Within rev-vdW-DF2, *SiH(CH₃)₃ → *Si(CH₃)₃ + *H on CH₃*-precovered Ru(0001), 5.9 CH₃* nm⁻² (1.02 nm² cell) is found to have a TS Si···H distance (bond cleavage) of 1.66 Å, a modulus of the imaginary harmonic frequency of the transition structure on a rigid slab of 77 1/cm, a net QTAIM charge on the adsorbate in the transition state of 0.00 e and a zero-point energy correction to the forward activation energy of 0.01 eV.